MoSi5C6 (P3m1) was studied in GFN1-xTB (tight binding) (remark: without LO-TO splitting), where its highest phonon wavenumber at q = 0 (without LO–TO splitting) equals 784 1/cm.
Nb6RhAu (Pm-3) was studied in hybrid DFT (HSE06) (remark: doubtful: it includes the strain energy of another functional's geometry), where its formation energy referenced to the Pm-3n phases of Nb3Rh and Nb3Au equals 3.446 meV per atom.